Simulation summary

Q: What does GGA-PBEsol give for Ca3AsCl3 in Pm-3m?
A: The formation energy from the elements is -2.06 eV/atom.

Q: What does PET-OMAD-S+D3(BJ) (machine-learned potential) give for Pb2HfTiO6 in I4mm?
A: The volume per atom is 12.8 A^3/atom.

Task: estimate the GGA-PBE result for PdPt2 in Immm (with the lattice vectors of PdNi2).
Answer: DOS near E_F (about ±0.2 eV) 1.278 states/eV per atom and Fermi-surface average of v_F 4.479 10⁵ m/s

Q: What does BLYP give for CdSnSiGeO7 in P1 (ε_[010] = +2.4%, uniaxial)?
A: The computed bandgap is 2.25 eV.

Q: What does PW91 give for CsScOS in Pmm2 (remark: doubtful: it includes the strain energy of another functional's geometry)?
A: The formation energy from the elements is -2.04 eV/atom.

Task: estimate the GGA-PBEsol result for HfTaAl3C4 in P-6m2.
Answer: volume per atom 11.3 A^3/atom

Task: estimate the vdW-DF2 result for TiHf2NbO8 in Cmm2 (+4.5% shear strain between [001] and [100]).
Answer: largest single-site spin moment (m_max) 0.440 μ_B

Task: estimate the GGA-PBE result for PtNi3Si4 in R3 (under biaxial strain of -4.5% in the (0001) plane, other dimensions fixed).
Answer: DOS near E_F (about ±0.2 eV) 0.363 states/eV per atom, strain-induced change in total energy 67.11 meV/atom and mean in-plane normal stress in the tension-positive convention -21.45 GPa